Simulation summary

Within the study of doping limits (r2SCAN, against HSE06's band edges), LiCu3Zr2O6 in P63/mcm is found to have a p-type pinning energy relative to the VBM of 0.61 eV.

RbCdAs in P4/nmm was studied in DFT-HSE06, where its computed Eg equals 0.83 eV.

K3Cu3As2S6 in P-1 was studied in DFT-HSE06, where its computed minimum direct energy gap equals 2.82 eV and its ρ_calc equals 2.77 g/cm^3.

Ti2Bi2N in R-3m was studied in vdW-DF-cx, where its atomic volume equals 19.2 Å^3/atom.

The (021) surface of GeSeF2 in Pna21 was studied in DFT-r2SCAN, where its surface energy σ equals 0.09 J m⁻².

Mn2Ti2F15 in C2 was studied in r2SCAN+U+rVV10 (remark: the magnetic order is undecided), where its magnetization M equals 0.37 μB/atom.

Within diffusion Monte Carlo on cohesion (with LDA's fixed nodes, against r2SCAN+rVV10), zinc-blende BeSe in F-43m is found to have a DMC correction to E_coh of -0.28 eV/atom.

the (11-22) Al2W3N6 surface in P6322 was studied in DFT-r2SCAN, where its surface energy σ equals 2.99 J m⁻².